Simulation summary

monoclinic HfO2 (space group No. 14), Nb substitutional on Hf, charge 0, spin 1/2, about C1 symmetry, nucleus: Nb with 7 O at 2.00 to 2.26 Å, part of the defect and with the most spin | DFT-HSE06 (remark: transition-metal guests' couplings missed their lab check; much of the isotropic part may be the PAW potential's error; the PAW potential put a test molecule's isotropic part far off; the orbital term is left out, and may be large) | principal ⁹³Nb hyperfine value (smallest in size): -28.2 MHz | principal ⁹³Nb hyperfine value (middle in size): -332 MHz | principal ⁹³Nb hyperfine value (largest in size): -395 MHz | core-polarization part of the isotropic ⁹³Nb hyperfine coupling: -49.8 MHz
Cd-doped cubic BN (F-43m) with 6.25% of the B sites substituted (5.3×10²¹ cm⁻³), neutral dopant in a -43m configuration, repeated periodically, cell clamped at the dopant-free r2SCAN lattice | DFT-r2SCAN (remark: not checked against measurements) | mean nearest-neighbor distance of Cd: 1.927 Å | displacement of Cd from the lattice site: 0.00 Å | magnetic moment per dopant: 1 μB | mean nearest-neighbor distance of the replaced atom in the undoped host: 1.563 Å
O vacancy with 2 H atoms added near the interface between Al2O3 and Al0.25Ga0.75N(0001), 0.8 Å from the Ga-face Al0.25Ga0.75N (0001) interface (interface 1) into the amorphous Al2O3 | DFT-HSE06 (remark: one site in one model; this method missed its lab check) | transition level above valence band of Al0.25Ga0.75N (+2/0): 2.47 eV
associated product pair Cu(acac)I + SiH2IOC(CH3)(CHC(CH3)(O)) of the gas-phase ligand exchange between Cu(acac)2 and SiH2I2, doublet; acac: acetylacetonate | PW6B95-D3(BJ)//ωB97X-D3(BJ) (remark: not checked against measurements) | enthalpy at 298 K relative to the separated reactants: -81.0 kJ/mol
amorphous InGaZnO4 with 6.9 OH per nm², surface Zn atom (bonded to 3 O, and to N of the adsorbate; 1.0 Å below the adsorbate-free surface's top heavy atom) beside intact adsorbed (3-dimethylaminopropyl)dimethylindium, coverage 0.86 per nm² | HSE06 ΔSCF on r2SCAN+rVV10 geometries (remark: its lab check passed, but had no case like this; one small patch, and a learned potential made the glass; the surface is metastable, as it has a lower form; partly dissociated, with a bond stretched by over 18%; a bond of the surface opens) | core-level Zn 2p3/2 binding-energy shift (relative to the substrate's own line): 0.20 eV
one Br atom on free-standing graphene with a divacancy | rev-vdW-DF2 on r2SCAN+rVV10 geometries (remark: r2SCAN+rVV10 missed the one such barrier measured; bonds of the sheet break open; the atom probably desorbs more easily than it passes; partly strain, at r2SCAN+rVV10's lattice constant) | barrier to pass through the sheet from where it lands: 2.29 eV
GaAlAs2:Se (P-4m2, [Se] = 6.8×10²⁰ cm⁻³, 3.12% of As sites), periodically doped ordered alloy, neutral impurities, r2SCAN cell parameters from before doping, excluding SOC | TASK on r2SCAN geometries (remark: not checked against measurements; the sampled k-points may miss some valleys) | Fermi level above the conduction band edge: 0.471 eV
amorphous In-Zn oxide (In:Zn = 2:1), O atom (bonded to 4 In; 3.53 Å from the defect) (the higher in coupling of 2 such) at interstitial H (charge +1; as a hydroxyl; nearest metals In at 2.6 Å, In at 2.7 Å, In at 2.8 Å, In at 2.9 Å and In at 3.0 Å) | LAK on r2SCAN geometries (remark: such values missed their lab check; a learned potential made the glass) | quadrupole coupling C_Q of ¹⁷O: 2.62 MHz
dimerized Si(100)-(2×1) with one NH2 at the same end of every dimer in the row and one H at the opposite end, etch step (*Si)2(*SiH)Si(NH2) + HF(g) + HF(g) → (*Si)2SiF(NH2) + *SiH2 + HF(g) (HF breaking the Si-Si dimer bond, with a second HF as the proton's relay), cell area 1.18 nm² | r2SCAN+rVV10 (remark: not checked against measurements) | co-adsorption energy of both molecules before reaction (negative if bound): -1.70 eV | reaction energy (from the separated reactants to the separated products): -1.49 eV | reaction energy (from the separated reactants to the separated products, at the best site found): -1.57 eV | reaction energy (from the separated reactants to the adsorbed products, before desorption): -1.99 eV | desorption energy of the gaseous product: 0.50 eV
gaseous AlCl2(NiPr2), name: dichloro(diisopropylamido)aluminium | binary-encounter-Bethe (BEB) theory on G0W0 levels//ωB97X-D3(BJ) (remark: not checked against measurements) | total electron-impact ionization cross section at 10 eV: 0.177 Å² | total electron-impact ionization cross section at 12 eV: 0.582 Å² | total electron-impact ionization cross section at 15 eV: 3.54 Å² | total electron-impact ionization cross section at 20 eV: 10.4 Å² | total electron-impact ionization cross section at 30 eV: 20.1 Å² | total electron-impact ionization cross section at 50 eV: 27.7 Å²
amorphous La2O3 film on amorphous HfO2, O atom (bonded to 3 La at 2.26 to 2.37 Å; 3.8 Å from the defect's centre; 6.2 Å into the amorphous La2O3 from the interface) at an O vacancy (charge +1; spin moment 1 μB; 3.5 Å into the amorphous La2O3 from the interface) in a stack | HSE06 ΔSCF (remark: atoms' shifts narrowly missed their lab check; one small model of the interface; the mean of any spin-split line) | core-level O 1s binding-energy shift (relative to the same atom without the defect): 0.03 eV
amorphous Al2O3 layer between (001)-oriented TaN electrodes with an additional 4.8 oxygen atoms per square nanometre, O atom (bonded to 3 Al at 1.75 to 1.84 Å; 2.8 Å from the defect's centre; 3.6 Å into the amorphous Al2O3 from the electrode's outer plane) at interstitial O (2.0 Å into the amorphous Al2O3 from the electrode's outer plane) in a stack | PBEsol ΔSCF on r2SCAN geometries (remark: atoms' shifts narrowly missed their lab check; one small model of the interface; the stack has a lower, rebuilt form; includes a wider rearrangement of the stack; atoms move off their sites; the oxide's binding energies are probably too high) | core-level O 1s binding energy (from the Fermi level, calibrated to one measured line): 531.23 eV